r²SCAN on HSE06 geometries gives the carbon–carbon complex (C_O–C_O) in baddeleyite-type HfO2 (charge +1, spin 1/2, on the O site with 3 Hf at a mean 2.08 Å and the O site with 3 Hf at a mean 2.08 Å, about C1 symmetry, nucleus: Hf with 6 O at 2.04 to 2.25 Å and 1 C at 2.33 Å, 3.25 Å from the atom with the most spin) a Voronoi spin population of the atom of 0.053 electrons. harmonic transition-state theory on RPBE//rev-vdW-DF2 predicts that the reaction HCl* → Cl* + H* on Si-terminated tetragonal MoSi2(112) precovered with 9.7 F per nm² (1.24 nm² cell) (remark: the surface itself rearranges; may include a further rebuilding of the surface) has a log10(k1/s⁻¹), forward step, T = 200 °C of 4.4, a log10(k1/s⁻¹), forward step, T = 300 °C of 5.7 and a log10(k1/s⁻¹), forward step, T = 400 °C of 6.6. rev-vdW-DF2 gives the Si-terminated C54-TiSi2(111) surface with one Si atom at 3.1 Å depth replaced by Br (indexed with a < b < c) (remark: the clean surface is partly reconstructed) a Br height above the topmost atoms of the clean surface of -3.13 Å, an off-site displacement of Br of 0.05 Å, a shortest Br–Ti distance of 2.54 Å, a shortest Br–Si distance of 2.74 Å, a q_Bader(Br) of -0.72 e and a maximum atomic displacement d_max in the host of 0.33 Å. r²SCAN+rVV10 gives H2O2 adsorbed on amorphous Al2O3 with 7.2 OH per nm² (coverage 0.90 per nm², intact) (remark: not checked against measurements; one small patch, and a learned potential made the glass; the surface is metastable, as it has a lower form) a binding energy to the surface (negative if bound) of -1.35 eV. LAK on r²SCAN geometries gives an In atom (bonded to 5 O; 2.90 Å from the defect) at interstitial H (charge -1; as a hydroxyl; nearest metals Ga at 2.3 Å, Zn at 2.4 Å, Zn at 2.7 Å, Ga at 2.8 Å and In at 2.9 Å) in InGaZnO4 (amorphous, low density, 5.53 g/cm³) (remark: such values missed their lab check, which had only other elements; a learned potential made the glass; metals trap two of the electrons, and in HSE06 such forms are almost never as stable as charge +1) a ¹¹⁵In nuclear quadrupole coupling constant (C_Q) of -60 MHz. r²SCAN-D4//ωB97X-D3(BJ) predicts that the gas-phase ion-pair formation e⁻ + SnF4(OMe2) → SnF3(OMe2)⁺ + F⁻ + e⁻ (remark: not checked against measurements) has a thermochemical reaction threshold ΔE(0 K) of 9.24 eV. optB88-vdW//rev-vdW-DF2 gives the reaction Ru(chd)(CO)3* → Ru(chd)(CO)2* + CO* on Ru(10-15) (chd: 1,3-cyclohexadiene) (remark: this method puts whole depositions too far uphill) a reaction energy at infinite separation of the adsorbed species of -1.76 eV. LAK with a full core hole on r²SCAN geometries predicts that an O atom (neighbours In at 2.11 Å (which has 5 O), In at 2.18 Å (6 O), In at 2.18 Å (6 O), In at 2.46 Å (6 O)) in amorphous 2:1:2 indium-gallium-zinc oxide (quenched structure 2, no defects, broadening of 1 eV, energy axis shifted so the ZnO peak matches experiment) (remark: such values missed their lab check; a learned potential made the glass) has an oxygen K-edge photoabsorption onset (defined by σ reaching 0.25 Mb) of 531.53 eV, a center of gravity of the O K-edge absorption from 528 to 548 eV of 537.99 eV, an E_peak (O K-edge XAS, peak 1 of 3) of 533.5 eV, an energy of the 2nd of 3 peaks in the O K-edge XANES of 537.5 eV and an O K-edge XANES peak position (peak 3 of 3) of 539.6 eV. PBE0-D3(BJ)//ωB97X-D3(BJ) gives the gas-phase dissociative ionization e⁻ + Zn(NEt2) → Zn⁺ + NEt2 + 2 e⁻ (remark: not checked against measurements) a thermochemical reaction threshold ΔE(0 K) of 9.72 eV. r2SCAN predicts that interstitial H at the (211) twin boundary in θ-CuAl2 (solute concentration per unit boundary area: 1.36 nm⁻²) (remark: may include another fault beside the boundary) has a nearest-neighbor H-Al distance (shortest) of 1.79 Å and a normal expansion relative to the clean grain boundary of 0.02 Å. HSE06 (relaxed in HSE06) gives oxygen vacancy (V_O) in amorphous gallium zinc oxide with Ga:Zn = 1:2 (Fermi energy at EC, chemical potential set by ½O2) (remark: a learned potential made the glass; not checked against measurements) a standard deviation among samples of the sum E_f(most stable site) + long-range Em, charge +2 of 0.15 eV. PBEsol gives the band of the Si-O stretch of OH bonded to Si (mixed with the motion of the slab's own bonds; the higher in wavenumber of 2 such; 2 modes per cell) at the reacting site before the step O-H* + O-Hf(C5H5)(NMe2)2* → (O)2Hf(C5H5)(NMe2)* + HNMe2 (earlier: HfCp(NMe2)3 binds at O-H and loses NMe2 as HNMe2) on amorphous SiO2 with 4.1 OH per nm² (1.5 nm² cell) (remark: not checked against measurements; one small patch, and a learned potential made the glass) an infrared intensity per cell for polarization perpendicular to the surface of 270 km/mol. RPBE//r²SCAN+rVV10 predicts that the reaction Br(g) → Br(surface) on Br/Si(100), coverage 13.5 Br nm⁻², adsorbed on the clean p(2×2) buckled-dimer reconstruction (simulation cell with a 1.18 nm² cross-section parallel to the surface) (remark: r2SCAN+rVV10 missed its lab check on metals; a rebuilt layer, which a real surface needn't reach) has an average ΔE of reaction over the coverage range from zero to the present coverage of -2.33 eV. PBEsol (partly with r²SCAN force constants) + T-matrix and Boltzmann transport gives an iron substitutional on magnesium (Fe_Mg) in MgO (1 × 10^20 defects per cm^3, each with charge +1 and 5 unpaired electrons, no phonon scattering by free carriers) (remark: the same calculation in r2SCAN missed its lab check on dopants that give free carriers; leaves out scattering by the defect's spin or reorientation) a lattice thermal conductivity at 300 K with defect scattering from the mass difference only of 47.2 W/m·K. r²SCAN+rVV10//rev-vdW-DF2 gives the reaction Ni(Me-amd)2* → Ni(Me-amd)* + Me-amd* on Al/Ni-terminated NiAl(110) precovered with 4.9 CN per nm² (1.64 nm² cell, Me-amd: N,N'-dimethylacetamidinate) (remark: the same calculation in rev-vdW-DF2 missed its lab check on clean surfaces' barriers; the saddle has no imaginary mode on a rigid slab; the barrier may be too low, as DFT didn't follow the whole path; it binds differently on the clean surface; the clean surface's cell may differ in width) a change in transition-state energy from the clean surface, with both energies relative to the gas of 0.38 eV. rev-vdW-DF2 gives Al(CH3)3F adsorbed on Al-terminated γ-TiAl(110) (remark: this method missed its lab check) an E_form using solid Al and CH4, HF and H2 gases as references of -0.54 eV. ωB97X-D3(BJ) gives gaseous Si(NMe2)4 (name: tetrakis(dimethylamino)silane) a Si(center)–N(ligand) distance of 1.721 Å, a smallest nitrogen–silicon–nitrogen angle of 105 deg and a widest N–Si–N angle of 112 deg. r2SCAN gives an O atom (bonded to 1 Ga and 2 Zn; 3.76 Å from the defect) at interstitial H (charge -1; as a hydroxyl; nearest metals Zn at 2.4 Å, Ga at 2.6 Å, Ga at 2.7 Å, Zn at 3.0 Å and Ga at 3.0 Å) in amorphous 1:1:2 indium-gallium-zinc oxide (remark: not checked against measurements; a learned potential made the glass; metals trap two of the electrons, and in HSE06 such forms are almost never as stable as charge +1; without the cell's charged background, about 0.2 eV higher per unit of positive charge; with the core hole its sign may differ) an O 1s XPS binding energy shift (initial-state approximation) referenced to the mean of all O sites in the defect-free film of -0.14 eV and an initial-state oxygen 1s core-electron binding energy minus that of the same atom without the defect of -0.12 eV. rev-vdW-DF2 predicts that SiMe2Cl2 adsorbed on bare Ir(111) (adsorbed without dissociation, 0.98/nm²) (remark: the same calculation in r2SCAN+rVV10 missed its lab check; at best metastable, as a reacted form is lower in r2SCAN+rVV10) has a binding energy to the surface (negative if bound) of -0.55 eV. ωB97M-V//ωB97X-D3(BJ) gives RhF3⁺ formation from gas-phase RhF4 (e⁻ + RhF4 → RhF3⁺ + F + 2e⁻) (remark: not checked against measurements; a ground state's spin is unsure) a thermochemical reaction threshold ΔE(0 K) of 14.18 eV. LC-ωPBE-D3(BJ)/SMD//B3LYP-D4 gives the aqueous cleavage of the Ge-F bond of [GeF4-F]⁻ by OH⁻ (3 further explicit waters, etchant at 1 mol/L, associative path) (remark: this method missed its lab check; the change with temperature is unreliable; continuum solvation is poor at so high a charge) a log10 of the Eyring rate constant per bond (s⁻¹) at 80 °C and 1 M etchant of 4.0. r²SCAN+rVV10 gives vacancy-compensated La-doped Pca2₁ HfO2, La on 12.5% of cation sites and vacancies on 3.12% of O sites ((001) growth plane, -2% biaxial strain, disorder represented by a single quasi-random Hf28La4O62 supercell) (remark: not checked against measurements; the polar phase is strongly distorted) a lattice parameter a of 5.163 Å, a unit-cell dimension along the b axis of 4.992 Å and a lattice constant c of 5.221 Å. r²SCAN + T-matrix and Boltzmann transport predicts that B on Sb's site in AlSb (F-43m) (charge -2, no free-carrier scattering, 1e20 defects/cm³) (remark: this method missed its lab check on dopants that give free carriers; the defect's scattering is probably a little low) has a mode-averaged phonon-defect scattering rate at 0.5 THz with only the interatomic force constants (IFCs) perturbed of 0.015 ns⁻¹, a mode-averaged phonon-defect scattering rate at 1 THz with only the interatomic force constants (IFCs) perturbed of 0.38 ns⁻¹, a mode-averaged phonon-defect scattering rate at 1.5 THz with only the interatomic force constants (IFCs) perturbed of 4.2 ns⁻¹, a mode-averaged phonon-defect scattering rate at 2 THz with only the interatomic force constants (IFCs) perturbed of 29 ns⁻¹ and a mode-averaged phonon-defect scattering rate at 3 THz with only the interatomic force constants (IFCs) perturbed of 68 ns⁻¹. rev-vdW-DF2 gives Co(CO)(NO) adsorbed on Co/Si-terminated CoSi2(110) an adsorbate net charge from Bader charge analysis of -1.71 e, a change in work function due to adsorption of one adsorbate per 1.21 nm² of 0.39 eV and an upper end of the adsorbate's harmonic vibrational spectrum of 2014 1/cm.